Computed values

Within DFT (r2SCAN), a (1 0 0)-oriented ThCr2Si2-type BaPd₂As₂ surface [No. 139] (thickness t = 9.0 Å) is found to have a work function Φ of 3.74 eV.

Experiment gives bulk NaNO2 (Imm2) an optical gap of 3.14 eV (293 K). a (0 1 0)-oriented ferroelectric sodium nitrite surface (thickness t = 8.1 Å) was studied in PBEsol+D3(BJ), where its theoretical lowest direct bandgap equals 1.807 eV.

NbMoN₂ [No. 187] was studied in DFT (r2SCAN), where its DOS within ~0.4 eV of E_F equals 0.536 states/eV per atom.

The N_C defect (site 2 of 3) in Ta₃NbC₃ [No. 160] (1 of 12 replaced) was studied in vdW-DF-C09 (remark: doubtful: it includes the strain energy of another functional's geometry), where its substitutional energy equals -1.53 eV.

Within DFT-PBE, the neutral V_N defect in Ti₃CN₂ [No. 164] (calculated in a cell of 24 atoms) is found to have an average nearest-neighbor outward relaxation at the defect site of 0.066 angstrom and a maximum change in position of a host atom of 0.072 angstrom.

Within AM05, a (11-20)-oriented In₂NAs surface [No. 156] (thickness t = 3.9 Å) (remark: doubtful: it includes the strain energy of another functional's geometry) is found to have a surface energy per unit area of 0.29 J m-2.

The neutral V_Te defect (site 2 of 4) in a sheet of Bi₂Sb₂SeSTe₄ (calculated in a cell of 20 atoms) was studied in AM05 (remark: doubtful), where its total spin moment per cell equals 0.201 μ_B and its largest single-site spin moment (m_max) equals 0.057 μ_B.

Within DFT-PBEsol, a (11-20)-oriented HfVN₂ surface [No. 187] (thickness t = 4.4 Å) is found to have a work function Φ of 3.62 eV.

Within BLYP, a (100) thin film of NiPt (film thickness ~9 Å, {111}-oriented with respect to the parent cubic axes, Pd in place of the outermost Pt) is found to have a magnetic moment of 0.54 μ_B/atom.

Within r²SCAN+rVV10, Ga2CO [R3m] is found to have a DOS within ~0.4 eV of E_F of 0.091 states/eV per atom.

In the lab, PbS (Fm-3m) shows an electron affinity of 4.6 eV (300 K). Within rSCAN, a (1 1 0)-oriented rock salt lead sulphide surface (thickness t = 12.7 Å) is found to have an EA of 3.40 eV.

Within RPBE, Mg₆Al₂ScGaO₁₂ [No. 6] (remark: doubtful) is found to have a hole effective mass (harmonic mean over directions) of 3.422 m0.

Within PBE+D3(BJ), a (11-20)-oriented Al₃P₂As surface [No. 156] (thickness t = 3.9 Å) is found to have a valence band maximum below the vacuum level of 5.88 eV.

Within DFT-PBEsol, the Sb_Si defect (site 5 of 5) in Mo₂Pt₄NiSi₅ [No. 6] (1 of 10 replaced) is found to have a substitutional energy of 0.82 eV.

Within DFT-PBE, the neutral In_Sc defect in InScO₃ [No. 194] (30-atom supercell, referenced to the pure elements) is found to have a defect formation energy of 4.98 eV.

a (1 1 0)-oriented B2 cobalt monoaluminide surface (thickness t = 6.0 Å) was studied in DFT (r2SCAN), where its DOS within ~0.2 eV of E_F equals 0.733 states/eV per atom.